Simulation summary

RuMoN2 (P3m1), at 15 GPa; GGA-PBEsol; mean atomic volume 9.5 A^3/atom
CoAl2O4 (Fd-3m), +3.6% biaxial strain in the (001) plane, other dimensions held; PBE+U; magnetic moment per atom 0.00 μB per atom
Pd2CaAs2 (I4/mmm), -1.5% biaxial strain in the (001) plane; r²SCAN; lattice strain Δd/d_0 of the (001) planes 1.638 %
Bi-IV (Cmce), +3.6% shear strain between [010] and [100]; GGA-PBE; average distance from each atom to its closest neighbor 3.309 angstrom; minimum distance from Bi to its nearest neighbors 3.296 angstrom; longest Bi–X distance (X = first-shell neighbor) 3.877 angstrom
MgZnSn2O6 (R3); r2SCAN+D3(BJ); theoretical smallest valence-to-conduction band gap at the same k-point 2.759 eV
Nb5VN6 (P-6m2), +2% biaxial strain in the (11-20) plane; GGA-PBE; theoretical VBM–CBM gap 0.00 eV
SnSiC2 (P3m1), -0.75% biaxial strain in the (0001) plane; PBEsol0; theoretical smallest valence-to-conduction band gap at the same k-point 4.763 eV
Bi2Se (P-3m1); vdW-DF-cx; mean density of states in a window of roughly ±0.4 eV centred on E_F 0.470 states/eV per atom
ZnMgGeO4 (I212121), +1.2% uniaxial strain along [010]; GGA-PBE; mean atomic volume 12.6 A^3/atom
TiSnBa2O6 (Fm-3m); GW (G0W0@PBE); theoretical VBM–CBM gap 4.18 eV
WTiO5 (Pmn21); r²SCAN (remark: doubtful: it includes the strain energy of another functional's geometry); formation energy per atom -2.63 eV atom⁻¹
Zr2PbBaO6 (Cmmm); LDA; theoretical density 7.391 g/cc; average distance from each atom to its closest neighbor 2.199 angstrom; unit-cell edge length a 8.138 angstrom; b 8.258 angstrom; unit-cell parameter c 4.165 angstrom; shortest Pb–X distance (X any atom) 2.693 angstrom
MoWS4, nanosheet, -1% biaxial strain in its plane; r²SCAN; CBM depth below vacuum 4.05 eV
VS2, sheet; GGA-PBEsol (remark: doubtful); magnetic moment per atom 0.10 μB per atom
WC-type tantalum nitride, +2.4% uniaxial strain along [1-100], other dimensions held; MACE-MPA-0 (machine-learned potential); lowest zone-center optical phonon frequency (negative if imaginary) 397.7 1/cm
double perovskite ReSr2LiO6 (Fm-3m), +1% uniaxial strain along [111]; r²SCAN; conduction-band effective mass 0.98 m0